Computed values

1. hexagonal AlTi<sub>2</sub>N [P6<sub>3</sub>/mmc], vacancy-mediated ruthenium diffusion, substituting for Al, as a complex with a vacant Al site: DFT-r2SCAN QTAIM (Bader) net atomic charge of Ru at the saddle point -2.04 e, m_Ru at the TS 0.0 μB, defect relaxation volume in the saddle-point configuration -2.6 Å3, shortest Ru-Ti interatomic distance at the saddle point 2.46 angstrom, shortest Ru-Al interatomic distance at the saddle point 2.52 angstrom
2. amorphous Ga-Zn oxide (Ga:Zn = 2:1), H atom (neighbours Ga at 1.54 Å (which has 3 O); nearest O at 2.74 and 2.80 Å) at an O vacancy holding one H (charge 0; as H on metal; the missing O was bonded to 2 Ga and 1 Zn; nearest metals Ga at 1.8 Å, Ga at 2.1 Å, Zn at 2.4 Å, Ga at 3.6 Å and Ga at 3.6 Å): LAK on r2SCAN geometries (remark: a learned potential made the glass; it may ionize in a larger cell; this form is never the stable one in HSE06) spin-up minus spin-down s-electron count in the atomic PAW sphere 0.013 electrons
3. gas-phase reaction cyclo[CH(SiI3)CHCHCHCH] → cyclo[C(SiI2)CHCHCHCH] + HI: rev-vdW-DF2//PBE0-D3(BJ) (remark: the same calculation in ωB97M-V missed its lab check on main-group barriers; the saddle lies below the separated products) ΔH‡_298 (single step) 225.7 kJ/mol
4. reaction Ru(C6H6)(chd)* → Ru(C6H6)* + chd* on Ru/Si-terminated CsCl-type RuSi(110), chd: 1,3-cyclohexadiene: optB88-vdW//rev-vdW-DF2 (remark: the same calculation in rev-vdW-DF2 missed its lab check; only an estimate, as no saddle converged) barrier height from the adsorbed reactant to the transition state 2.91 eV, transition-state energy referenced to the vapor-phase reactant 2.00 eV
5. CH<sub>3</sub>C(C)CCH<sub>2</sub>(ads) → CH<sub>3</sub>C(C)CCH(ads) + H(ads) on the Ru(0001) surface: rev-vdW-DF2 transition-state C–H bond length for the bond being broken 1.52 angstrom, imaginary frequency of the transition state (magnitude, rigid slab) 826 cm-1, net Bader charge on the adsorbate in the activated complex -0.89 e, ZPE(TS) − ZPE(reactant state) -0.14 eV
6. ZrO<sub>2</sub> (polar orthorhombic, Pca2_1) with Y on 6.25% of cation sites and O-site vacancies of which 1.56% of O sites are compensating and 3.12% uncompensated, stress-free, one Zr<sub>30</sub>Y<sub>2</sub>O<sub>61</sub> SQS, monodomain, 1 = long axis, 3 = polarization direction with fluorite as the nonpolar reference: DFT (LDA) (remark: not checked against measurements) piezoelectric modulus e<sub>33</sub> -1.83 C/m2, piezoelectric modulus e<sub>31</sub> -0.62 C/m2, piezoelectric modulus e<sub>32</sub> -1.44 C/m2, piezoelectric modulus e<sub>15</sub> -0.05 C/m2, piezoelectric modulus e<sub>24</sub> 0.77 C/m2
7. SiO<sub>2</sub>/Si(111) interface, O atom (bonded to 2 Si at 1.60 to 1.75 Å with an angle of 116°; 2.3 Å from the defect's centre; 1.0 Å into the amorphous SiO2 from the interface) at interstitial H (charge -1; 0.6 Å into the amorphous SiO2 from the interface) in a stack: PBEsol ΔSCF on HSE06 geometries (remark: atoms' shifts narrowly missed their lab check; one small model of the interface) O 1s core-level shift relative to the same atom in the defect-free structure -1.39 eV, initial-state contribution to the O 1s core-level shift relative to the same atom without the defect -1.15 eV, contribution of final-state screening to the oxygen 1s XPS shift compared with the same atom without the defect -0.24 eV
8. clean Mo(110), tricarbonyl(cycloheptatriene)molybdenum adsorbed on a full inhibitor layer of butanal (bound by butanal → C4H7O* + ½ H2; 5.9 per nm²), less one molecule per cell,, 1.54 nm² surface unit cell: r2SCAN+rVV10 (remark: not checked against measurements) molecular ΔE<sub>ads</sub> (negative for binding) -0.66 eV
9. diamond cubic Si, molybdenum interstitial defect (Mo<sub>i</sub>), μ<sub>tot</sub>(q = +1) = 1 μB, μ<sub>tot</sub>(q = 0) = 0 μB: DFT-HSE06 (remark: such barriers missed their lab check, and real ones can be far lower) nonradiative hole capture barrier in the Marcus approximation, charge state 0 before capture 0.14 eV
10. am-InGaZnO<sub>4</sub>, O vacancy (charge +1; the missing O was bonded to 1 In, 1 Ga and 2 Zn; nearest metals Ga at 1.9 Å, Zn at 2.3 Å, In at 2.4 Å, Zn at 2.4 Å and In at 3.6 Å): HSE06 on r2SCAN geometries (remark: not checked against measurements; a learned potential made the glass; it may ionize in a larger cell; this form is never the stable one in HSE06) standard deviation of the full EPR spectrum due to In, Ga and H hyperfine splittings 100.5 mT, root-mean-square width of the entire electron spin resonance spectrum arising from indium, gallium and hydrogen hyperfine interactions (neglecting the nucleus that broadens it most) 21.8 mT, normalized participation ratio of the spin density (~170-atom cell) 0.027
11. TiN(111) covered by a complete O layer continuing the N sublattice, with H on one third of the O atoms, trichloro(cyclopentadienyl)hafnium adsorbed, 0.93 nm² surface unit cell: optB88-vdW//r2SCAN+rVV10 (remark: not checked against measurements) molecular ΔE<sub>ads</sub> (negative for binding) -1.01 eV
12. W-W contact between bcc (001) faces with interfacial O at 8.3 at/nm², stack order bottom → top, close-packed rows ∥: DFT-PBEsol (remark: the same calculation in r2SCAN missed its lab check; an idealized interface; the parted faces rebuild; a lower structure may exist) interface-stack work of separation, weakest plane 4.41 J m⁻²
13. a-In–Ga–Zn–O with cation ratio In:Ga:Zn = 4:1:1, Ga atom (bonded to 4 O; 2.85 Å from the defect) at an O vacancy holding one H (charge -1; as H on metal; the missing O was bonded to 1 In and 2 Ga; nearest metals Zn at 1.7 Å, In at 1.8 Å, In at 2.3 Å, In at 2.4 Å and Ga at 3.5 Å): DFT-r2SCAN (remark: such values missed their lab check; a learned potential made the glass; metals trap two of the electrons, and in HSE06 such forms are almost never as stable as charge +1) ⁷¹Ga C_Q 18.8 MHz, electric-field-gradient (EFG) asymmetry η 0.41
14. RuAl(110) (clean surface), surface Al atom (bonded to 6 Ru and 3 Al, and to N of the adsorbate; 0.2 Å above the adsorbate-free surface's top heavy atom) beside intact adsorbed ZrCp(NMe2)3, surface coverage 1.00 nm⁻²: PBEsol ΔSCF on r2SCAN+rVV10 geometries (remark: its lab check passed, but had no case like this) ΔBE(Al 2p3/2) vs. the substrate peak 0.61 eV
15. cubic AlIr [Pm-3m], N<sub>i</sub> migration: RPBE + harmonic transition-state theory on rescaled r2SCAN geometries and vibrations (remark: not checked against measurements; the real crystal is probably full of vacancies, unlike this ideal one; most of the impurity would be trapped at vacancies, so a measured diffusivity would be lower) log10 of the diffusion coefficient in m²/s at 100 °C -13.3, log10 of the diffusion coefficient in m²/s at 400 °C -10.4, log10 of the diffusion coefficient in m²/s at 800 °C -9.0, diffusion activation energy Q (from the slope of the Arrhenius plot at 400 °C) 0.49 eV, log₁₀[D₀/(m² s⁻¹)] at 400 °C -6.8
16. a-Al<sub>2</sub>O<sub>3</sub> with F coverage of 7.2 nm⁻², F atom (bonded to Al of the surface) of reacted XeF2 (split into Xe (with no bond to the surface) and 2 × F (on Al)), surface coverage 0.90 nm⁻²: PBEsol ΔSCF on r2SCAN+rVV10 geometries (remark: not checked against measurements; one small patch, and a learned potential made the glass; the surface is metastable, as it has a lower form; other products may be lower) chemical shift ΔE<sub>b</sub> of the fluorine 1s binding energy relative to fluorine bonded to xenon in XeF<sub>2</sub> vapour -0.80 eV